Simulation summary

At the r2SCAN level, the 197Au Mössbauer effect in Zn<sub>15</sub>Au<sub>2</sub>Zr<sub>2</sub> (R-3m, #166) shows a quadrupole splitting (Au) of -0.41 mm/s, a field gradient Vzz (Au) of -3.91 ×10²¹ V/m² and a field gradient's asymmetry (Au) of 0.00.